Computed values

With DFT (PBEsol), we obtain for NbRuAl [P6̄m2] a lowest zone-center optical phonon frequency (negative if imaginary) of -106.3 cm^-1.

Calculations on HfTi₅Mo₂Ga₄ [C2/m] (biaxial ε∥ = +2.4%, (001) plane) with DFT (PBEsol) (remark: without LO-TO splitting) yield a top zone-centre optical mode of 289 cm^-1.

With hybrid DFT (HSE06), we obtain for PtAg₅ [Cmmm] a mean atomic volume of 17.1 Å3/atom.

With r²SCAN+D3(BJ), we obtain for Bi₄P₂S₃ [P3̄m1] a mean atomic volume of 25.4 Å3/atom.

Calculations on BeCd₂O₃ [Imm2] (biaxial ε∥ = -0.8%, (001) plane) with MACE-MPA-0+D3(BJ) (machine-learned potential) yield a mean atomic volume of 12.4 Å3/atom.

Calculations on Hf₂Ti₂BiSb [I4mm] with hybrid DFT (HSE06) yield an electronic density of states near the Fermi level (within about 0.4 eV) of 0.479 states/eV per atom.

Calculations on ScPtSn [F4̄3m] with DFT (PBEsol) yield a resistivity ρ at 300 K of 28.9 μΩ cm.

With DFT (LDA), we obtain for AgSn2Te3 [Immm] (+3% uniaxial strain along [010]) an electronic density of states near the Fermi level (within about 0.2 eV) of 0.372 states/eV per atom, an energy relative to the unstrained structure of 8.301 meV per atom and an applied uniaxial stress (σ > 0 for tension) of 3.009 GPa.

With DFT (r2SCAN), we obtain for La₄CSeS₂ [P2/m] (constrained to the Y₄CSeS₂ lattice) an electronic density of states near the Fermi level (within about 0.2 eV) of 0.292 states/eV per atom.

Calculations on LaInF₆ [Fm3̄m] (biaxial ε∥ = +2%, (001) plane) with WC yield an energy relative to the unstrained structure of 9.841 meV per atom and a mean biaxial stress (tension positive) of 3.577 GPa.

Calculations on Mg₂Pd₃Sb [P3̄m1] with DFT (r2SCAN) yield a unit cell dimension a of 4.546 Å, a length of lattice vector c of 5.553 Å, a D_calc of 8.179 g/cc, a mean distance to the closest neighbouring atom of 2.747 Å, a minimum distance from Mg to its nearest neighbors of 2.734 Å and a first-shell Mg bond distance (max.) of 3.233 Å.

With DFT (PBEsol), we obtain for NbW₃Ru₂C₃ [P3m1] a mean atomic volume of 12.3 Å3/atom.